Relaxed structures from a DFT study of an O vacancy holding one H in amorphous Ga-Sn oxide (Ga:Sn = 1:1)

They can include metastable forms and reference structures, such as a clean host or a free molecule. Learned potentials proposed many of the starting structures, and made any amorphous part.

A periodic cell (Ga28HO97Sn28, charge -1), relaxed in r2SCAN:
154
Lattice="12.4724 0 0 0 12.4724 0 0 0 12.4724" pbc="T T T"
O 11.546 0.053 0.311
O 4.463 3.51 0.281
Ga 9.201 7.908 0.281
Sn 0.465 1.514 0.538
O 9.244 1.906 0.527
O 7.752 9.099 0.669
Ga 9.769 0.212 0.774
H 8.323 6.448 0.87
Ga 10.255 3.403 1.001
Ga 7.672 4.942 0.987
Ga 12.435 8.136 1.071
O 12.352 10.043 1.063
O 2.813 10.808 1.053
O 2.089 2.703 1.177
Ga 2.29 4.56 1.184
O 6.017 10.939 1.223
O 4.104 1.114 1.538
O 10.567 7.596 1.511
O 2.007 7.971 1.486
O 4.647 8.554 1.616
O 6.009 5.184 1.697
Ga 4.92 6.692 1.74
O 11.782 2.733 1.771
Ga 1.142 11.143 1.941
O 8.95 11.487 1.863
Ga 5.193 3.559 2.028
O 8.992 4.179 2.049
O 6.733 2.602 2.102
O 0.823 5.092 2.12
Ga 6.4 9.185 2.126
O 1.118 0.482 2.171
O 3.355 5.689 2.318
Sn 4.849 11.996 2.442
Ga 3.151 9.24 2.51
O 6.475 7.465 2.845
Ga 2.627 1.755 2.898
O 0.076 7.783 3.03
Sn 1.718 6.615 3.245
O 4.02 3.166 3.402
O 11.063 5.353 3.466
O 1.708 10.331 3.486
O 4.3 10.405 3.546
Sn 0.055 3.878 3.563
Sn 10.652 7.378 3.563
O 7.125 10.163 3.609
O 6.082 0.352 3.782
O 8.938 0.941 3.792
Ga 9.4 4.696 3.756
Sn 8.966 11.149 3.836
O 3.441 0.341 3.902
Sn 7.28 2.014 3.862
O 8.787 6.449 3.977
O 1.391 2.449 4.134
O 2.944 7.907 4.121
O 9.885 9.275 4.064
O 10.978 3.044 4.528
O 5.619 5.354 4.499
O 8.225 3.683 4.717
O 0.992 5.391 4.69
Sn 6.88 6.889 4.725
O 10.731 11.887 4.711
Ga 2.842 11.099 4.771
Ga 10.453 1.297 4.858
Ga 4.772 0.894 5.25
O 5.985 2.366 5.379
Sn 4.56 3.939 5.359
O 5.425 8.343 5.427
Sn 6.442 10.127 5.546
O 10.915 7.414 5.663
O 8.121 11.379 5.702
Ga 3.65 8.177 5.81
O 7.801 8.44 5.793
Ga 9.604 8.683 5.897
O 3.542 2.257 6.008
O 5.023 11.632 5.968
O 12.152 0.995 6.064
O 3.217 5.323 6.113
O 3.062 9.873 6.233
Sn 1.591 1.705 6.321
O 2.457 12.316 6.253
O 9.682 2.069 6.442
O 0.498 3.467 6.479
Ga 8.399 4.194 6.48
Ga 1.378 5.098 6.523
O 7.47 5.816 6.482
Sn 11.486 11.63 6.609
Ga 11.179 3.234 6.709
O 10.172 4.828 6.817
O 10.174 10.057 6.957
Ga 10.989 6.495 7.34
O 5.225 4.309 7.432
O 0.509 10.807 7.425
O 6.784 10.311 7.549
O 0.36 6.224 7.572
O 3.586 7.463 7.551
Sn 3.709 11.342 7.639
O 7.807 3.066 7.823
Sn 8.606 11.096 7.805
O 9.393 7.564 7.873
Ga 7.738 6.769 8.008
O 10.182 12.388 8.002
Sn 3.787 5.554 8.186
O 1.479 1.54 8.338
O 2.253 4.347 8.274
Sn 9.203 1.661 8.418
O 4.769 0.289 8.501
O 10.976 2.791 8.575
O 4.65 9.714 8.667
O 7.74 0.248 8.764
Sn 6.358 3.803 9.016
O 6.508 7.66 9.076
O 1.107 8.528 9.065
Ga 6.481 9.497 9.182
Ga 0.534 10.314 9.167
O 7.623 5.346 9.287
Sn 3.092 8.64 9.251
O 2.499 10.846 9.264
O 11.191 6.937 9.375
O 8.487 9.777 9.361
Sn 1.475 3.021 9.592
O 11.189 10.174 9.7
Sn 0.629 6.624 9.798
O 2.733 6.644 9.831
Sn 9.982 8.496 9.785
O 0.161 4.607 9.924
O 4.909 5.029 9.889
Sn 6.01 0.208 10.016
O 6.268 2.256 10.227
O 9.239 2.295 10.345
Sn 10.98 3.483 10.464
O 6.39 10.694 10.645
O 3.142 2.983 10.653
Sn 6.858 6.513 10.915
O 8.756 7.369 10.976
O 0.749 10.853 11.009
O 0.051 2.322 11.132
O 3.162 9.069 11.248
O 4.345 0.012 11.303
Ga 3.951 4.864 11.484
Sn 2.718 11.123 11.471
Ga 7.85 2.232 11.673
O 7.119 0.482 11.808
O 0.699 7.457 11.792
O 10.541 8.871 11.788
Sn 11.38 10.678 11.763
O 9.432 11.483 11.794
O 1.949 0.586 11.932
O 7.463 3.991 11.934
O 10.49 4.479 12.037
O 2.197 5.223 11.986
Sn 3.598 1.731 12.159
Ga 2.6 7.403 12.202
O 4.306 6.571 12.335
Sn 7.528 10.979 12.345

A periodic cell (Ga28HO97Sn28, charge -1), relaxed in HSE06:
154
Lattice="12.4724 0 0 0 12.4724 0 0 0 12.4724" pbc="T T T"
O 11.54 0.052 0.278
O 4.456 3.496 0.293
Ga 9.203 7.931 0.281
Sn 0.464 1.505 0.538
O 9.234 1.876 0.536
O 7.744 9.116 0.658
Ga 9.774 0.188 0.796
H 8.309 6.446 0.853
Ga 10.245 3.376 0.995
Ga 7.665 4.931 0.971
O 12.35 10.039 1.047
O 2.783 10.782 1.013
Ga 12.433 8.135 1.066
O 2.089 2.692 1.179
Ga 2.287 4.552 1.185
O 6.047 10.969 1.235
O 4.097 1.09 1.539
O 10.557 7.612 1.52
O 2.007 7.965 1.48
O 4.66 8.562 1.615
O 6.006 5.191 1.69
Ga 4.917 6.699 1.731
O 11.783 2.728 1.753
Ga 1.142 11.137 1.922
O 9.022 11.477 1.924
Ga 5.191 3.571 2.038
O 8.996 4.187 2.031
O 6.726 2.618 2.148
O 0.831 5.08 2.134
Ga 6.408 9.195 2.134
O 1.108 0.472 2.161
O 3.351 5.696 2.308
Ga 3.151 9.252 2.48
Sn 4.886 12.019 2.462
Ga 2.622 1.755 2.905
O 6.466 7.475 2.857
O 0.073 7.762 3.016
Sn 1.723 6.615 3.24
O 4.019 3.175 3.408
O 11.056 5.353 3.482
O 1.722 10.336 3.466
O 4.297 10.424 3.511
Sn 0.056 3.881 3.571
Sn 10.654 7.381 3.567
O 7.127 10.173 3.619
Ga 9.382 4.717 3.734
O 6.085 0.371 3.803
O 8.92 0.948 3.838
O 3.449 0.348 3.906
Sn 7.281 2.026 3.893
Sn 8.981 11.145 3.866
O 8.783 6.465 3.968
O 1.385 2.453 4.126
O 2.938 7.904 4.118
O 9.893 9.274 4.078
O 11.002 3.035 4.537
O 5.626 5.357 4.53
O 8.246 3.689 4.724
O 0.998 5.394 4.684
Sn 6.879 6.896 4.726
O 10.725 11.9 4.744
Ga 2.849 11.104 4.756
Ga 10.448 1.306 4.871
Ga 4.764 0.894 5.264
O 5.973 2.374 5.386
Sn 4.557 3.939 5.362
O 5.428 8.354 5.428
Sn 6.449 10.124 5.548
O 10.905 7.414 5.665
O 8.121 11.365 5.71
Ga 3.652 8.183 5.803
O 7.801 8.439 5.784
Ga 9.603 8.687 5.903
O 3.533 2.26 6.005
O 5.024 11.619 5.96
O 12.166 0.991 6.085
O 3.212 5.296 6.124
O 3.06 9.878 6.217
Sn 1.593 1.7 6.34
O 2.468 12.318 6.255
O 9.695 2.077 6.455
O 0.508 3.463 6.48
Ga 8.418 4.21 6.484
Ga 1.374 5.096 6.518
O 7.486 5.828 6.482
Sn 11.474 11.644 6.628
Ga 11.19 3.236 6.717
O 10.186 4.831 6.83
O 10.161 10.07 6.957
Ga 10.993 6.502 7.342
O 5.221 4.318 7.437
O 0.487 10.813 7.433
O 3.582 7.45 7.543
O 6.789 10.307 7.544
O 0.359 6.216 7.575
Sn 3.704 11.324 7.627
O 7.82 3.086 7.828
Sn 8.6 11.098 7.809
O 9.395 7.567 7.883
Ga 7.743 6.774 8.011
O 10.164 12.395 8
Sn 3.781 5.55 8.186
O 1.482 1.57 8.347
O 2.25 4.359 8.293
Sn 9.195 1.667 8.416
O 4.768 0.256 8.488
O 10.967 2.794 8.58
O 4.636 9.693 8.644
O 7.735 0.252 8.749
Sn 6.355 3.813 9.006
O 6.523 7.667 9.084
O 1.107 8.526 9.062
Sn 3.082 8.634 9.243
Ga 6.469 9.498 9.166
Ga 0.531 10.306 9.165
O 7.61 5.351 9.283
O 2.504 10.838 9.255
O 11.204 6.967 9.366
O 8.488 9.783 9.356
Sn 1.49 3.036 9.606
O 11.186 10.173 9.711
Sn 0.628 6.623 9.793
O 2.721 6.651 9.82
Sn 9.98 8.504 9.786
O 0.164 4.606 9.936
O 4.893 5.016 9.883
Sn 5.998 0.221 9.998
O 6.278 2.256 10.187
O 9.257 2.268 10.342
Sn 10.999 3.454 10.462
O 6.377 10.703 10.619
O 3.137 2.967 10.673
Sn 6.871 6.518 10.911
O 8.758 7.388 10.977
O 0.745 10.858 10.996
O 0.072 2.323 11.134
O 3.152 9.069 11.227
O 4.328 0.021 11.285
Ga 3.969 4.86 11.498
Sn 2.708 11.121 11.454
Ga 7.868 2.214 11.657
O 7.113 0.473 11.773
O 0.701 7.439 11.787
O 10.547 8.873 11.783
Sn 11.381 10.675 11.759
O 9.414 11.453 11.836
O 1.947 0.576 11.945
O 7.456 3.958 11.937
O 10.475 4.433 12.02
O 2.217 5.218 11.991
Sn 3.584 1.72 12.174
Ga 2.599 7.399 12.192
O 4.307 6.576 12.331
Sn 7.5 10.974 12.305

A periodic cell (Ga28HO97Sn28, charge +1), relaxed in r2SCAN:
154
Lattice="12.4724 0 0 0 12.4724 0 0 0 12.4724" pbc="T T T"
O 4.531 3.463 0.124
O 10.853 8.839 0.095
Ga 9.18 8.091 0.239
O 11.458 0.118 0.29
Sn 0.418 1.56 0.456
O 9.15 1.93 0.504
Ga 9.669 0.214 0.735
O 7.681 9.088 0.661
Ga 10.185 3.436 0.908
Ga 0.055 8.348 0.929
O 2.104 2.799 1.094
O 0.141 10.235 1.078
O 3.032 10.994 1.064
Ga 2.445 4.647 1.213
O 5.919 10.82 1.17
Ga 7.35 4.225 1.349
O 4.25 1.26 1.427
O 2.004 8.068 1.502
O 11.747 2.811 1.644
H 9.367 6.153 1.675
O 9.648 7.087 1.72
O 5.758 4.926 1.815
O 8.886 11.483 1.839
Ga 5.008 3.115 1.916
O 4.66 8.213 1.906
O 9.032 4.37 2.017
O 0.837 5.127 1.965
Ga 1.345 11.26 1.976
O 1.119 0.589 2.116
O 6.788 2.585 2.129
Ga 6.385 9.05 2.124
Sn 4.707 11.943 2.281
O 3.279 5.708 2.551
Ga 5.05 6.426 2.631
O 12.29 7.743 2.721
Ga 3.211 9.116 2.697
Ga 2.488 1.792 2.874
O 6.736 7.347 2.939
Sn 1.555 6.667 3.182
O 11.042 5.365 3.34
O 3.909 3.118 3.375
Sn 0.008 3.913 3.421
O 1.759 10.33 3.484
Sn 10.527 7.32 3.617
O 7.082 10.125 3.556
O 4.33 10.392 3.564
O 5.948 0.372 3.657
O 8.922 0.923 3.749
O 3.335 0.326 3.756
Ga 9.493 4.524 3.846
Sn 8.916 11.108 3.785
Sn 7.244 1.905 3.938
O 9.819 9.225 4.024
O 1.273 2.498 4.077
O 2.769 7.902 4.191
O 10.849 3.059 4.326
O 8.85 6.265 4.327
O 5.44 5.585 4.457
O 0.853 5.442 4.612
O 8.093 3.661 4.682
O 10.654 11.833 4.707
Ga 10.448 1.28 4.809
Ga 2.865 11.093 4.792
Sn 6.957 6.922 4.894
Ga 4.633 0.918 5.125
O 5.863 2.382 5.306
Sn 4.462 3.975 5.289
O 5.362 8.344 5.345
Sn 6.302 10.172 5.449
O 8.011 11.438 5.608
O 10.964 7.494 5.659
Ga 3.605 8.15 5.841
O 7.763 8.541 5.8
O 12.092 0.971 5.945
O 3.43 2.265 5.904
Ga 9.569 8.693 5.894
O 4.873 11.673 5.87
O 3.133 5.336 6.03
O 2.365 12.309 6.209
Sn 1.506 1.702 6.26
O 3.02 9.857 6.255
O 9.676 2.095 6.378
O 0.403 3.469 6.358
Ga 8.338 4.239 6.428
Ga 1.314 5.088 6.427
O 7.324 5.788 6.611
Sn 11.438 11.622 6.594
Ga 11.124 3.265 6.703
O 10.124 4.847 6.711
O 10.113 10.047 6.986
O 5.15 4.284 7.305
Ga 10.963 6.484 7.27
O 0.326 6.199 7.518
O 3.579 7.411 7.541
O 6.614 10.399 7.457
O 0.418 10.847 7.524
Sn 8.457 11.171 7.648
Sn 3.627 11.353 7.633
O 7.785 3.092 7.76
O 9.282 7.478 7.774
O 10.104 12.394 7.937
O 2.158 4.294 8.142
Sn 3.708 5.49 8.163
Ga 7.619 6.701 8.19
O 1.323 1.513 8.253
O 4.69 0.322 8.442
Sn 9.166 1.676 8.358
O 10.935 2.846 8.537
O 4.572 9.737 8.646
O 7.665 0.304 8.659
Sn 6.286 3.771 8.91
O 6.382 7.659 9.023
O 1.127 8.549 9.048
Ga 6.428 9.452 9.077
Sn 3.117 8.573 9.243
O 8.411 9.859 9.176
Ga 0.527 10.316 9.241
O 11.16 6.999 9.252
O 2.467 10.884 9.312
O 7.636 5.248 9.449
Sn 9.904 8.577 9.439
Sn 1.386 3.004 9.49
Sn 0.597 6.651 9.694
O 4.787 4.806 9.757
O 2.686 6.595 9.78
Sn 5.96 0.175 9.928
O 11.185 10.023 9.92
O 0.159 4.65 9.982
O 6.28 2.22 10.146
O 9.224 2.28 10.29
Sn 10.943 3.516 10.418
O 2.939 2.997 10.627
O 6.342 10.678 10.551
O 8.873 7.738 10.916
O 12.433 2.31 11.062
O 0.735 10.842 11.052
O 4.313 0.04 11.239
O 3.189 9.036 11.274
Sn 7.58 5.996 11.431
Sn 2.721 11.163 11.434
Ga 7.814 2.136 11.528
Ga 4.547 5.063 11.581
O 7.089 0.422 11.746
O 5.675 6.438 11.787
O 0.704 7.431 11.754
O 9.394 11.363 11.814
O 1.906 0.583 11.932
O 10.304 4.526 11.933
Sn 11.388 10.687 11.899
Sn 3.534 1.771 12.028
O 7.344 3.846 12.033
Ga 2.528 7.537 12.217
O 2.945 5.717 12.274
Sn 7.42 10.929 12.285

A periodic cell (Ga28HO97Sn28, charge +1), relaxed in HSE06:
154
Lattice="12.4724 0 0 0 12.4724 0 0 0 12.4724" pbc="T T T"
O 4.489 3.482 0.145
O 10.858 8.853 0.118
Ga 9.182 8.107 0.242
O 11.458 0.113 0.254
Sn 0.42 1.548 0.456
O 9.148 1.893 0.513
O 7.676 9.107 0.652
Ga 9.68 0.185 0.758
Ga 10.179 3.402 0.914
Ga 0.056 8.35 0.939
O 3.046 11.017 1.023
O 2.103 2.789 1.105
O 0.166 10.234 1.059
Ga 2.45 4.64 1.206
O 5.957 10.856 1.175
Ga 7.358 4.211 1.346
O 4.276 1.261 1.412
O 2.006 8.062 1.5
O 11.757 2.802 1.626
H 9.369 6.174 1.673
O 9.639 7.106 1.734
O 5.779 4.925 1.827
Ga 5.008 3.125 1.921
O 4.676 8.221 1.914
O 9.009 11.457 1.909
O 9.039 4.355 2.013
O 0.849 5.114 1.977
Ga 1.373 11.257 1.953
O 1.12 0.58 2.104
Ga 6.397 9.066 2.134
O 6.784 2.593 2.154
Sn 4.715 11.954 2.269
O 3.284 5.718 2.531
Ga 5.061 6.427 2.628
O 12.292 7.725 2.724
Ga 3.22 9.102 2.704
Ga 2.474 1.799 2.88
O 6.729 7.36 2.96
Sn 1.561 6.657 3.175
O 3.907 3.123 3.375
Sn 0.002 3.914 3.418
O 11.043 5.369 3.358
O 1.783 10.331 3.463
O 4.332 10.405 3.531
Sn 10.528 7.316 3.629
O 7.094 10.134 3.568
O 3.333 0.331 3.74
O 5.933 0.389 3.653
O 8.895 0.918 3.813
Ga 9.491 4.517 3.837
Sn 8.94 11.099 3.822
Sn 7.235 1.909 3.949
O 9.83 9.216 4.049
O 1.256 2.502 4.07
O 2.769 7.891 4.189
O 10.841 3.051 4.284
O 8.848 6.259 4.323
O 5.439 5.586 4.468
O 0.863 5.438 4.601
O 8.104 3.653 4.697
O 10.653 11.847 4.742
Ga 10.445 1.296 4.826
Ga 2.878 11.1 4.777
Sn 6.961 6.916 4.898
Ga 4.625 0.913 5.116
O 5.849 2.382 5.301
Sn 4.462 3.968 5.286
O 5.363 8.357 5.35
Sn 6.313 10.166 5.451
O 8.016 11.414 5.622
O 10.949 7.488 5.671
Ga 3.608 8.161 5.839
O 7.763 8.53 5.796
O 4.868 11.656 5.849
O 3.418 2.263 5.887
Ga 9.566 8.693 5.91
O 12.103 0.968 5.958
O 3.129 5.302 6.032
O 3.01 9.862 6.239
O 2.377 12.312 6.208
Sn 1.506 1.699 6.274
O 0.401 3.466 6.349
O 9.702 2.118 6.399
Ga 8.353 4.249 6.433
Ga 1.308 5.086 6.418
O 7.34 5.796 6.616
Sn 11.426 11.638 6.612
O 10.134 4.852 6.739
Ga 11.137 3.278 6.751
O 10.102 10.059 6.99
O 5.154 4.288 7.299
Ga 10.967 6.495 7.283
O 0.327 6.191 7.519
O 3.567 7.396 7.529
O 6.615 10.401 7.45
O 0.393 10.86 7.539
Sn 3.62 11.338 7.619
Sn 8.451 11.174 7.652
O 7.797 3.111 7.771
O 9.278 7.487 7.798
O 10.083 12.406 7.93
Sn 3.704 5.482 8.142
O 2.153 4.302 8.15
Ga 7.619 6.701 8.204
O 1.321 1.55 8.258
O 4.695 0.289 8.419
Sn 9.156 1.682 8.362
O 7.658 0.309 8.644
O 10.927 2.841 8.561
O 4.549 9.716 8.616
Sn 6.285 3.786 8.905
O 6.381 7.671 9.01
O 1.133 8.551 9.046
Ga 6.412 9.456 9.056
O 11.18 7.039 9.231
Sn 3.111 8.559 9.238
O 8.409 9.869 9.172
Ga 0.529 10.313 9.244
O 2.473 10.892 9.307
Sn 9.897 8.589 9.448
Sn 1.398 3.024 9.502
O 7.604 5.258 9.464
O 4.761 4.79 9.733
Sn 0.596 6.652 9.687
O 2.672 6.597 9.762
Sn 5.949 0.194 9.907
O 11.183 10.018 9.939
O 0.151 4.65 9.975
O 6.285 2.225 10.113
O 9.234 2.259 10.291
Sn 10.959 3.488 10.431
O 6.319 10.688 10.52
O 2.933 2.994 10.647
O 8.894 7.76 10.922
O 0.736 10.856 11.041
O 12.458 2.318 11.068
O 4.298 0.066 11.21
O 3.172 9.035 11.256
Sn 2.718 11.177 11.411
Ga 7.824 2.117 11.524
Sn 7.559 5.995 11.468
Ga 4.509 5.056 11.554
O 7.086 0.408 11.703
O 0.693 7.433 11.745
O 5.646 6.412 11.764
O 1.908 0.588 11.935
O 10.312 4.477 11.935
Sn 11.396 10.682 11.902
O 9.376 11.335 11.854
Sn 3.525 1.772 12.044
O 7.33 3.805 12.042
Ga 2.51 7.539 12.207
Sn 7.394 10.916 12.231
O 2.917 5.718 12.262

A periodic cell (Ga28HO97Sn28, charge +1), relaxed in r2SCAN:
154
Lattice="12.4724 0 0 0 12.4724 0 0 0 12.4724" pbc="T T T"
O 4.496 3.538 0.218
O 11.466 0.069 0.251
O 9.2 1.982 0.404
Ga 8.789 7.555 0.421
Sn 0.416 1.502 0.456
Ga 9.676 0.263 0.659
O 7.655 9.064 0.697
Ga 11.923 8.134 0.839
Ga 10.197 3.47 0.939
Ga 7.7 5.271 0.996
O 12.308 10.028 1.028
O 2.878 10.865 1.023
O 2.077 2.753 1.05
Ga 2.442 4.587 1.21
O 5.9 10.854 1.206
O 4.059 1.161 1.487
O 11.752 2.765 1.641
O 10.237 7.544 1.574
O 2.166 8.021 1.604
O 8.811 11.567 1.797
O 6.778 2.4 1.936
Ga 5.299 3.416 1.897
O 6.061 5.119 1.885
Ga 1.162 11.066 1.909
O 8.915 4.23 1.98
O 0.861 5.1 1.979
O 1.115 0.45 2.059
O 4.808 8.2 2.109
Ga 6.401 9.205 2.152
Sn 4.703 11.964 2.353
O 3.314 5.641 2.524
Ga 5.001 6.415 2.65
Ga 3.217 9.107 2.717
Ga 2.564 1.723 2.789
H 7.829 7.114 2.776
O 12.418 7.777 2.785
O 6.965 7.507 2.993
Sn 1.594 6.665 3.162
O 4.072 3.171 3.286
O 11.046 5.339 3.293
Sn 0.031 3.88 3.41
O 1.695 10.308 3.494
Sn 10.626 7.326 3.575
O 7.11 10.164 3.638
O 4.282 10.401 3.573
O 5.981 0.313 3.709
Ga 9.459 4.539 3.712
O 3.357 0.323 3.842
O 8.892 0.883 3.826
Sn 7.228 1.936 3.766
Sn 8.938 11.164 3.805
O 1.376 2.495 3.999
O 9.826 9.254 4.044
O 8.826 6.315 4.119
O 2.85 7.858 4.218
O 10.872 3.036 4.291
O 5.435 5.697 4.443
O 8.134 3.642 4.623
O 0.859 5.44 4.601
O 10.714 11.87 4.692
Ga 10.464 1.3 4.81
Ga 2.796 11.094 4.788
Sn 6.992 6.905 4.98
Ga 4.715 0.887 5.162
O 5.908 2.404 5.236
Sn 4.467 3.95 5.196
O 5.463 8.368 5.377
O 10.935 7.429 5.647
Sn 6.437 10.182 5.587
O 8.145 11.331 5.732
Ga 3.681 8.162 5.835
O 3.487 2.258 5.899
Ga 9.654 8.738 5.872
O 12.156 0.981 5.982
O 3.141 5.309 5.999
O 7.85 8.435 5.961
O 5.038 11.671 5.986
Sn 1.582 1.683 6.289
O 0.459 3.444 6.333
O 3.108 9.865 6.255
O 2.473 12.301 6.26
O 9.733 2.119 6.41
Ga 8.436 4.054 6.386
Ga 1.306 5.094 6.402
O 7.437 5.687 6.543
Sn 11.491 11.627 6.59
Ga 11.202 3.24 6.773
O 10.154 4.799 6.766
O 10.213 10.042 6.997
O 5.159 4.267 7.217
Ga 10.953 6.469 7.304
O 0.306 6.167 7.548
O 3.653 7.409 7.535
O 0.511 10.844 7.464
O 6.772 10.288 7.612
O 7.741 2.905 7.661
Sn 3.739 11.315 7.663
O 9.425 7.477 7.919
Sn 8.62 11.042 7.858
Ga 7.785 6.698 8.032
O 10.181 12.388 7.977
O 2.191 4.26 8.142
Sn 3.719 5.473 8.083
O 1.438 1.51 8.296
Sn 9.203 1.637 8.409
O 4.782 0.271 8.533
O 11 2.785 8.586
O 4.676 9.627 8.724
O 7.772 0.208 8.807
Sn 6.265 3.64 8.767
O 1.129 8.494 9.073
O 7.646 5.13 9.176
O 6.575 7.518 9.175
Ga 6.508 9.394 9.238
Ga 0.53 10.28 9.181
Sn 3.123 8.548 9.281
O 2.536 10.793 9.299
O 11.171 6.852 9.447
O 8.497 9.671 9.381
Sn 1.442 2.991 9.545
O 4.921 4.887 9.677
O 2.708 6.533 9.745
Sn 0.622 6.593 9.736
O 11.174 10.094 9.727
Sn 9.989 8.411 9.881
Sn 6.033 0.167 10.048
O 0.221 4.604 9.999
O 6.259 2.266 10.193
O 9.157 2.432 10.271
Sn 10.962 3.529 10.453
O 3.036 3.127 10.694
O 6.405 10.66 10.669
Sn 7.024 6.113 10.812
O 8.66 7.26 11.013
O 0.734 10.824 11.01
O 12.456 2.298 11.064
O 4.336 0.043 11.301
O 3.121 8.97 11.298
Ga 4.246 4.962 11.43
Sn 2.703 11.156 11.444
Ga 7.772 2.352 11.61
O 9.385 11.438 11.749
O 7.121 0.51 11.81
O 1.913 0.617 11.823
O 5.393 6.391 11.807
O 0.556 7.392 11.849
Sn 11.333 10.667 11.755
O 7.396 4.223 11.889
O 10.558 8.771 11.888
O 10.423 4.566 11.981
Sn 3.543 1.779 12.096
O 2.754 5.695 12.241
Ga 2.363 7.565 12.315
Sn 7.498 10.971 12.397

A periodic cell (Ga28HO97Sn28, charge +1), relaxed in HSE06:
154
Lattice="12.4724 0 0 0 12.4724 0 0 0 12.4724" pbc="T T T"
O 11.463 0.08 0.223
O 4.546 3.488 0.198
O 9.19 1.968 0.403
Ga 8.752 7.542 0.447
Sn 0.421 1.502 0.451
Ga 9.679 0.253 0.669
O 7.643 9.079 0.702
Ga 11.912 8.144 0.822
Ga 10.187 3.456 0.925
O 2.089 2.762 1.041
Ga 7.678 5.255 0.998
O 12.316 10.036 1.011
O 2.86 10.861 0.98
Ga 2.412 4.599 1.204
O 5.913 10.877 1.225
O 4.042 1.143 1.498
O 11.758 2.775 1.605
O 10.225 7.564 1.568
O 2.177 8.01 1.607
O 8.828 11.584 1.832
Ga 5.291 3.41 1.907
O 6.035 5.12 1.876
Ga 1.176 11.063 1.889
O 1.112 0.448 2.044
O 6.778 2.417 1.994
O 8.925 4.24 1.968
O 0.842 5.114 1.973
O 4.812 8.196 2.134
Ga 6.399 9.211 2.166
Sn 4.718 11.978 2.376
O 3.292 5.637 2.526
Ga 4.979 6.405 2.661
Ga 3.215 9.097 2.728
Ga 2.549 1.716 2.79
H 7.835 7.12 2.809
O 12.407 7.769 2.771
O 6.968 7.511 3.002
Sn 1.581 6.668 3.158
O 4.079 3.175 3.302
O 11.041 5.348 3.315
Sn 0.021 3.885 3.392
O 1.707 10.316 3.482
Sn 10.617 7.331 3.563
O 4.274 10.41 3.554
O 5.966 0.326 3.731
Ga 9.454 4.538 3.702
O 7.104 10.171 3.653
Sn 7.215 1.939 3.809
Sn 8.933 11.171 3.82
O 3.349 0.322 3.852
O 8.859 0.878 3.886
O 1.363 2.52 3.958
O 9.82 9.263 4.038
O 8.816 6.319 4.105
O 10.862 3.024 4.238
O 2.838 7.853 4.224
O 5.432 5.695 4.447
O 8.143 3.642 4.638
O 0.863 5.434 4.587
O 10.7 11.882 4.707
Ga 10.461 1.312 4.814
Ga 2.795 11.096 4.789
Sn 6.985 6.904 4.976
Ga 4.696 0.879 5.18
Sn 4.455 3.942 5.201
O 5.888 2.401 5.258
O 5.464 8.37 5.389
O 10.918 7.438 5.631
Sn 6.442 10.172 5.596
O 8.144 11.306 5.741
Ga 3.679 8.161 5.838
O 3.46 2.256 5.896
Ga 9.648 8.752 5.859
O 12.185 0.959 5.974
O 3.134 5.281 6.007
O 7.849 8.422 5.956
O 5.042 11.652 5.987
Sn 1.582 1.666 6.34
O 0.46 3.429 6.327
O 3.108 9.864 6.251
O 2.499 12.3 6.28
O 9.763 2.13 6.418
Ga 8.445 4.079 6.391
Ga 1.297 5.086 6.388
O 7.438 5.702 6.541
Sn 11.478 11.634 6.59
Ga 11.211 3.257 6.802
O 10.163 4.808 6.77
O 10.203 10.053 6.986
O 5.154 4.267 7.218
Ga 10.955 6.488 7.29
O 0.298 6.159 7.537
O 3.648 7.391 7.534
O 0.49 10.854 7.463
O 6.782 10.274 7.614
O 7.76 2.927 7.667
Sn 3.752 11.29 7.663
O 9.433 7.477 7.927
Sn 8.618 11.039 7.859
Ga 7.79 6.718 8.024
O 10.165 12.394 7.958
Sn 3.708 5.462 8.082
O 2.184 4.263 8.152
O 1.428 1.535 8.326
Sn 9.199 1.638 8.401
O 4.798 0.23 8.532
O 10.991 2.788 8.594
O 4.671 9.6 8.717
O 7.775 0.207 8.795
Sn 6.268 3.655 8.756
O 1.134 8.498 9.069
O 7.632 5.142 9.166
O 6.605 7.528 9.19
Ga 6.509 9.396 9.242
Ga 0.53 10.279 9.172
Sn 3.117 8.537 9.283
O 2.549 10.787 9.297
O 11.189 6.896 9.437
O 8.509 9.674 9.376
Sn 1.454 3.013 9.566
O 4.897 4.861 9.663
O 2.688 6.536 9.731
Sn 0.621 6.597 9.732
O 11.175 10.11 9.728
Sn 10 8.428 9.891
Sn 6.036 0.172 10.044
O 0.213 4.609 9.991
O 6.287 2.265 10.155
O 9.178 2.406 10.264
Sn 10.977 3.506 10.452
O 3.034 3.115 10.714
O 6.414 10.669 10.664
Sn 7.068 6.116 10.81
O 8.68 7.274 11.029
O 0.736 10.841 10.99
O 0.006 2.311 11.066
O 4.326 0.056 11.285
O 3.113 8.959 11.285
Ga 4.285 4.932 11.443
Sn 2.696 11.164 11.428
Ga 7.787 2.347 11.583
Sn 11.345 10.678 11.746
O 7.12 0.508 11.792
O 1.913 0.62 11.83
O 5.436 6.359 11.784
O 0.566 7.371 11.849
O 9.379 11.414 11.786
O 7.418 4.22 11.876
O 10.598 8.789 11.873
O 10.415 4.536 11.959
Sn 3.539 1.769 12.109
O 2.798 5.691 12.247
Ga 2.366 7.558 12.313
Sn 7.486 10.975 12.395
